First-principles data

Compound	Case	Theory	Remark	TS energy shift, covered minus clean surface, gas-referenced [eV]
SiH₂I₂(a) → SiH₂I(a) + I(a) on Si-terminated TaSi₂(10-12) predosed to a coverage of 9.2 Cl atoms/nm²	in-plane cell area 1.53 nm²	optB88-vdW//rev-vdW-DF2	the same calculation in rev-vdW-DF2 missed its lab check on clean surfaces' barriers; the layer has a lower arrangement that the search missed; the barrier may be too high, as the path starts above the reactants' lowest state; the surface itself rearranges; counts from the reactant's rearranged layer; the top may be too high, as its layer is in a higher form than the reactant's; may include a further rebuilding of the surface; the layer is metastable; DFT didn't follow the whole path; it binds differently on the clean surface	2.90
the reaction CH* → C* + H* on Ir(111) precovered with 9.7 O per nm²	1.03 nm² cell	RPBE//rev-vdW-DF2	the barrier may be too high, as the path starts above the reactants' lowest state; the layer rearranges into a higher form than its reference, and a lower one may exist; the search may have missed a lower arrangement of the layer	1.71
SiH₄* → SiH₃* + H* on the Si-terminated NiSi₂(111) surface with 7.8 CO/nm² preadsorbed	in-plane cell area 1.15 nm²	optB88-vdW//rev-vdW-DF2	the same calculation in rev-vdW-DF2 missed its lab check on clean surfaces' barriers; the layer has a lower arrangement that the search missed; counts from the reactant's rearranged layer; the top may be too high, as its layer is in a higher form than the reactant's; the layer is metastable; only an estimate, as no saddle converged; it binds differently on the clean surface	-0.35
conversion of adsorbed Mo((CH₃)₃CN)2(N(CH₃)₂)2 into Mo((CH₃)₃CN)2(CH₃NCH₂)(N(CH₃)₂) and an H atom, both adsorbed, on molybdenum (321) precovered by 5.4 Si atoms per square nanometre	in-plane cell area 1.67 nm²	RPBE//rev-vdW-DF2	the clean surface's value is doubtful	1.58
SiH₂I₂(ads) → SiH₂I(ads) + I(ads) on TiSi₂(111) (C54 phase, Si termination, Si precoverage 8.8 nm⁻²)	in-plane cell area 1.36 nm²	rev-vdW-DF2	this method missed its lab check on clean surfaces' barriers; the clean surface was searched harder than the layer; the clean surface's value is doubtful	0.01
reaction SiH3CH3* → CH3* + SiH3* on Si-terminated PtSi(011) (axes b < a < c) precovered with 5.1 F per nm²	in-plane cell area 1.58 nm²	RPBE//rev-vdW-DF2	it binds differently on the clean surface	1.07
reaction Si2Cl6* → 2 SiCl3* on Co/Si-terminated CoSi(100) precovered with 1.9 (Cp) per nm²	in-plane cell area 1.56 nm²	rev-vdW-DF2	this method missed its lab check on clean surfaces' barriers; the barrier may be far too high, as the path may not begin at the reactant's lowest pose; the clean surface's value is doubtful; the clean surface's cell may differ in width	1.01
the reaction SiH4* → SiH3* + H* on Si-terminated Mo3Si(110) precovered with 6.7 I per nm²	1.35 nm² cell	rev-vdW-DF2	this method missed its lab check on clean surfaces' barriers; the layer rearranges into a higher form than its reference, and a lower one may exist; it binds differently on the clean surface	1.86